DFT results

DFT (r2SCAN) predicts that InAu3Rb2 in Pmma has a mean atomic volume of 29.0 A^3/atom.

DFT (r2SCAN) predicts that ZnNi3Mg2 in R-3m has a mean atomic volume of 13.4 A^3/atom.